Simulation summary

bismuth chloride oxide, sheet | RPBE | CBM depth below vacuum: 4.83 eV
WMoS4, sheet, -1.5% biaxial strain in its plane | rev-vdW-DF2 | CBM depth below vacuum: 4.17 eV
MgB2H8, sheet | DFT-LDA | CBM depth below vacuum: 3.24 eV
MoSSe, sheet | GGA-PBE (remark: doubtful) | CBM depth below vacuum: 4.45 eV
molybdenum disulphide, sheet, in the MoSe2 lattice | GGA-PBE | CBM depth below vacuum: 4.99 eV
Pb3GeSe4, sheet | r²SCAN (remark: doubtful) | CBM depth below vacuum: 2.81 eV
ordered WSe1.5S0.5, sheet | GGA-PBEsol | CBM depth below vacuum: 3.71 eV
CrPCl, sheet, +3% uniaxial strain in its plane, at right angles to a shortest lattice vector, other dimensions held | GGA-PBEsol (remark: doubtful) | CBM depth below vacuum: 5.38 eV
ordered Sn0.5Ge0.5Se0.5Te0.5, sheet, uniaxial strain of +1.6% parallel to the shortest primitive vector, no Poisson relaxation | DFT-LDA (remark: doubtful) | CBM depth below vacuum: 3.62 eV
SnGeSe2, sheet, +4% biaxial strain in its plane | revTPSS (remark: doubtful) | CBM depth below vacuum: 3.75 eV
CdNi2Br6, sheet | GGA-PBEsol | CBM depth below vacuum: 5.22 eV
germanium monosulfide, sheet | GGA-PBEsol | CBM depth below vacuum: 3.34 eV
Hf2ZrS6, sheet | GGA-PBEsol | CBM depth below vacuum: 5.28 eV
arsenic, sheet | rev-vdW-DF2 | CBM depth below vacuum: 3.97 eV
indium monosulfide, sheet, +4.5% uniaxial strain along the shortest lattice vector | WC | CBM depth below vacuum: 4.69 eV
tungsten diselenide, sheet, in the WS2 lattice | GGA-PBEsol | CBM depth below vacuum: 3.57 eV